Simulation summary

compound  symmetry  case  theory  result
orthorhombic Al2CuNi  Imm2  (001)-plane biaxial strain: +2%  DFT (r2SCAN)  longest Al–X distance (X = first-shell neighbor) 2.801 angstrom; strain component in the direction normal to (001) -1.742 %
orthorhombic Al6AsN3P2  Pmm2  16 GPa  DFT (r2SCAN)  longest Al–X distance (X = first-shell neighbor) 2.301 angstrom; relative volume change -9.346 %
TiTaCo2Al4  Pmm2  -0.75% biaxial strain in the (010) plane  DFT (r2SCAN)  longest Al–X distance (X = first-shell neighbor) 3.011 angstrom; strain component in the direction normal to (010) 0.511 %
orthorhombic Al4AsGaSb4  Imm2  2 GPa  DFT (r2SCAN)  longest Al–X distance (X = first-shell neighbor) 2.651 angstrom; relative volume change -3.166 %
monoclinic Al4CoCu4Ni  Cm  3 GPa  DFT (r2SCAN)  longest Al–X distance (X = first-shell neighbor) 3.002 angstrom; relative volume change -2.060 %
triclinic AlIn2Se3  P1  +1.2% [010] uniaxial strain  HSE06+D3  longest Al–X distance (X = first-shell neighbor) 2.694 angstrom; ⟨ε_⊥⟩ -0.307 %
orthorhombic AlInS2Se  Cmc2_1  -  HSE06+D3  longest Al–X distance (X = first-shell neighbor) 2.400 angstrom
monoclinic AlCu5Ni2  C2/m  20 GPa  DFT (r2SCAN)  longest Al–X distance (X = first-shell neighbor) 2.485 angstrom; relative volume change -8.915 %